According to HSE06 on r²SCAN geometries, an O atom (bonded to 1 In, 1 Ga and 2 Zn at 1.85 to 2.20 Å) in amorphous InGaZnO₄ with a low mass density of 4.75 g cm⁻³ (defect-free, melt-quenched sample 5) (remark: such values missed their lab check; a learned potential made the glass) has a ¹⁷O quadrupolar coupling constant C_Q of -2.90 MHz.